crystal  space group  theory  result
Sr$_{3}$Fe$_{3}$NbSi$_{2}$O$_{14}$  No. 150  r²SCAN+U  electron mass (in the ab plane) 23 m_e; electron mass (along c) 7.8 m_e
intermetallic PtAu$_{3}$  No. 12  r2SCAN  electrons per atom (filled shells, Pt 5d) 9.2; band centre from the Fermi level (filled shells, Pt 5d) -2.46 eV; electrons per atom (filled shells, Au 5d) 9.7; band centre from the Fermi level (filled shells, Au 5d) -4.24 eV
elemental tantalum  No. 113  r2SCAN  reflectance (450 nm) 56 %; reflectance (550 nm) 60 %; reflectance (633 nm) 61 %; reflectance (650 nm) 61 %
SrCa$_{2}$Se$_{3}$ (strontium calcium selenide)  No. 164  r²SCAN+rVV10  shear modulus 34.6 GPa; Young's modulus 84.8 GPa; Poisson ratio 0.22; density 4.11 g/cm³; hydrostatic bulk modulus 51.3 GPa; universal anisotropy index 0.47
Th$_{2}$Re$_{2}$Si$_{2}$C  No. 12  r2SCAN  colour CIELAB (L*) 75; colour CIELAB (a*) -1; colour CIELAB (b*) 0.00; colour CIELAB (C*) 1
Sr2NiPdAl4  Amm2  r2SCAN  electrons per atom (filled shells, Ni 3d) 9.0; band centre from the Fermi level (filled shells, Ni 3d) -1.99 eV; electrons per atom (filled shells, Pd 4d) 9.4; band centre from the Fermi level (filled shells, Pd 4d) -3.91 eV; electrons per atom (filled shells, Al 3p) 2.5; band centre from the Fermi level (filled shells, Al 3p) -2.61 eV
CaMn$_{6}$P$_{4}$ (calcium manganese phosphide)  No. 187  r2SCAN  resistivity times mean free path along worst axis 35.3 ×10⁻¹⁶ Ω m²; spin polarisation of current 6 %
intermetallic BaPtAuZn$_{2}$  No. 107  r2SCAN  interband ε2 (0.5 eV) 21; interband ε2 (0.75 eV) 21; interband ε2 (1 eV) 26; interband ε2 (1.25 eV) 26; interband ε2 (1.5 eV) 21; interband ε2 (2 eV) 13